Simulation summary

r2SCAN run on Co2Pt8Be (P4/mmm) finished: density = 17.82 g/cm³, cohesive energy = 5.52 eV/atom
PBE run on zirconium(IV) nitride (Zr3N4) (P63/m) finished: density = 5.17 g/cm³, energy above competing phases = 107 meV/atom, cohesive energy = 7.10 eV/atom [measured: Zr3N4 (cubic (c-Zr3N4), I-43d): density = 7.15 g/cm³]
r2SCAN run on Ba3Fe2O6 (Imm2) finished: density = 6.01 g/cm³, energy above competing phases = 45 meV/atom, cohesive energy = 5.34 eV/atom
r²SCAN+rVV10 run on ordered H3O5K0.75Li0.25S (P1) finished: density = 2.29 g/cm³, energy above competing phases = 23 meV/atom, cohesive energy = 4.03 eV/atom